Computed values

Calculations on TbCu(SO4)(OH)3 (Pnma) with r2SCAN yield a b-axis hole mass mh,b of 1.9 m0 and a c-axis hole mass mh,c of 2.9 m0.

With r2SCAN+rVV10, we obtain for CsK2Sr2Cl7 (C2/m) a b-axis hole mass mh,b of 4.3 m0, a hole effective mass at 11° from the a axis of 16 m0 and a mh* (11° from c*) of 25 m0.

Calculations on In2MgN2 (R-3m) with r2SCAN yield an ab-plane hole mass of 4.2 m0 and a c-axis hole mass mh,c of 0.20 m0.

Calculations on AmFrCl3 (I4/mcm) with r2SCAN+rVV10 yield an ab-plane hole mass of 2.8 m0 and a c-axis hole mass mh,c of 3.8 m0.